DFT results

DFT-PBEsol predicts that a neutral As-on-Te antisite in a sheet of TeAsCl (36-atom cell) has a separation of the outermost nuclei along the surface normal of 3.264 Å, an average outward relaxation of the first-neighbor shell around the defect of -0.126 Å and a largest atomic shift in the host crystal of 0.350 Å.
hybrid DFT (HSE06) gives a neutral Ga monovacancy (V_{Ga}) (next to 1 In and 3 Te) in a sheet of In3Ga3STe5 (periodic cell with 60 atoms) a separation of the outermost nuclei along the surface normal of 5.751 Å, an average outward relaxation of the first-neighbor shell around the defect of -0.528 Å and a largest atomic shift in the host crystal of 2.106 Å.
r2SCAN+D3(BJ) predicts that a 2D sheet of trigonal H2P2ZrO6 (#147) (1 ML) has a separation of the outermost nuclei along the surface normal of 6.062 Å and a lattice constant a of 5.357 Å.
hybrid DFT (HSE06) predicts that As replacing P (As_{P}) in a sheet of NaAlP2Se6 (25% As-doped) has a separation of the outermost nuclei along the surface normal of 3.485 Å, a mean dopant–neighbour distance over the 4 closest atoms of 2.325 Å and an areal strain based on area per atom of 1.019 %.
DFT (r2SCAN) predicts that neutral Ti on the Te site (Ti_{Te}) (next to 3 Hf) in a sheet of Hf2TiTe6 (periodic cell with 27 atoms) has a separation of the outermost nuclei along the surface normal of 3.641 Å, an average outward relaxation of the first-neighbor shell around the defect of 0.249 Å and a largest atomic shift in the host crystal of 0.443 Å.
DFT (r2SCAN) gives a neutral Se vacancy (next to 1 Pt and 2 Te) in a sheet of PtTeSe4 (36-atom cell) a separation of the outermost nuclei along the surface normal of 3.510 Å, an average outward relaxation of the first-neighbor shell around the defect of -0.143 Å and a largest atomic shift in the host crystal of 0.794 Å.
DFT (r2SCAN) gives neutral W on the Mo site (W_{Mo}) in a sheet of WMo2O8 (periodic cell with 33 atoms) a separation of the outermost nuclei along the surface normal of 6.992 Å, an average outward relaxation of the first-neighbor shell around the defect of 0.000 Å and a largest atomic shift in the host crystal of 0.043 Å.
DFT (r2SCAN) gives a neutral In monovacancy (V_{In}) in a sheet of InSbSSe2 (periodic cell with 35 atoms) (remark: doubtful: the cells may differ in a second way, such as a distortion that only some of them made, so their differences needn't come from the stated change) a separation of the outermost nuclei along the surface normal of 6.900 Å, an average outward relaxation of the first-neighbor shell around the defect of 0.046 Å and a largest atomic shift in the host crystal of 1.822 Å.
DFT (r2SCAN) gives Bi replacing Te (Bi_{Te}) (site 1 of 3) in a sheet of V2Te3 (8.33% Bi-doped) a separation of the outermost nuclei along the surface normal of 4.745 Å, a mean dopant–neighbour distance over the 3 closest atoms of 2.834 Å and an areal strain based on area per atom of -1.237 %.
hybrid DFT (HSE06) predicts that Ni replacing Li (Ni_{Li}) in a sheet of LiH2N (25% Ni-doped) has a separation of the outermost nuclei along the surface normal of 4.090 Å, a mean dopant–neighbour distance over the 10 closest atoms of 2.537 Å and an areal strain based on area per atom of 1.429 %.
DFT (r2SCAN) predicts that a neutral Se monovacancy (V_{Se}) (site 1 of 3) in a sheet of Zr2Se3Te (periodic cell with 36 atoms) has a separation of the outermost nuclei along the surface normal of 3.636 Å, an average outward relaxation of the first-neighbor shell around the defect of 0.435 Å and a largest atomic shift in the host crystal of 0.446 Å.
DFT (r2SCAN) gives a neutral Se monovacancy (V_{Se}) in a sheet of Sn3S4Se2 (periodic cell with 36 atoms) a separation of the outermost nuclei along the surface normal of 3.181 Å, an average outward relaxation of the first-neighbor shell around the defect of 0.256 Å and a largest atomic shift in the host crystal of 0.260 Å.
DFT (r2SCAN) predicts that a neutral S monovacancy (V_{S}) in a sheet of Ga2TeS (periodic cell with 48 atoms) has a separation of the outermost nuclei along the surface normal of 4.860 Å, an average outward relaxation of the first-neighbor shell around the defect of -0.070 Å and a largest atomic shift in the host crystal of 0.112 Å.
DFT-PBEsol gives neutral Sb on the Te site (Sb_{Te}) (site 1 of 3) in a sheet of Sb4SeTe5 (periodic cell with 20 atoms) a separation of the outermost nuclei along the surface normal of 7.311 Å, an average outward relaxation of the first-neighbor shell around the defect of -0.122 Å and a largest atomic shift in the host crystal of 0.146 Å.
DFT (r2SCAN) predicts that Cl replacing S (Cl_{S}) (next to 2 Hf and 1 Zr) in a sheet of HfZrTiS6 (3.33% Cl-doped) has a separation of the outermost nuclei along the surface normal of 2.958 Å, a mean dopant–neighbour distance over the 3 closest atoms of 2.730 Å and an areal strain based on area per atom of 0.353 %.
r2SCAN+D3(BJ) predicts that a 2D sheet of triclinic Be2H3BO5 (#1) (2-layer stack) has a separation of the outermost nuclei along the surface normal of 10.59 Å and an average interlayer spacing of 5.283 Å.
DFT (r2SCAN) predicts that Si substituting for P in a sheet of MgPSe3 (12.5% Si) has a separation of the outermost nuclei along the surface normal of 3.494 Å, a mean dopant–neighbour distance over the 4 closest atoms of 2.244 Å and an areal strain based on area per atom of -0.030 %.
DFT (r2SCAN) gives a neutral Ta monovacancy (V_{Ta}) (14-fold site) in a sheet of Ta2Se (periodic cell with 54 atoms) a separation of the outermost nuclei along the surface normal of 7.263 Å, an average outward relaxation of the first-neighbor shell around the defect of -0.045 Å and a largest atomic shift in the host crystal of 0.182 Å.
DFT-PBEsol gives a neutral Co monovacancy (V_{Co}) in a sheet of CoFCl (periodic cell with 36 atoms) a separation of the outermost nuclei along the surface normal of 3.195 Å, an average outward relaxation of the first-neighbor shell around the defect of 0.103 Å and a largest atomic shift in the host crystal of 0.327 Å.
DFT (r2SCAN) gives a neutral Mo-on-Re antisite (site 2 of 2) in a sheet of MoReS4 (36-atom cell) a separation of the outermost nuclei along the surface normal of 3.211 Å, an average outward relaxation of the first-neighbor shell around the defect of 0.031 Å and a largest atomic shift in the host crystal of 0.130 Å.
DFT (r2SCAN) predicts that Cl replacing Se (Cl_{Se}) in a sheet of platinum diselenide (PtSe2) (7.14% Cl-doped) has a separation of the outermost nuclei along the surface normal of 2.711 Å, a mean dopant–neighbour distance over the 3 closest atoms of 2.584 Å and an areal strain based on area per atom of -0.121 %.
DFT (r2SCAN) gives a neutral S monovacancy (V_{S}) (site 4 of 5) in a sheet of NbW2S5Te (periodic cell with 27 atoms) a separation of the outermost nuclei along the surface normal of 3.625 Å, an average outward relaxation of the first-neighbor shell around the defect of 0.174 Å and a largest atomic shift in the host crystal of 0.567 Å.
DFT-PBEsol predicts that a neutral O monovacancy (V_{O}) (next to 1 Ni and 2 Pt) in a sheet of Pt3NiO8 (periodic cell with 36 atoms) has a separation of the outermost nuclei along the surface normal of 2.020 Å, an average outward relaxation of the first-neighbor shell around the defect of -0.046 Å and a largest atomic shift in the host crystal of 0.099 Å.
DFT-PBEsol gives a neutral Te monovacancy (V_{Te}) (site 5 of 5) in a sheet of Sb4STe5 (periodic cell with 20 atoms) a separation of the outermost nuclei along the surface normal of 7.387 Å, an average outward relaxation of the first-neighbor shell around the defect of -0.084 Å and a largest atomic shift in the host crystal of 0.215 Å.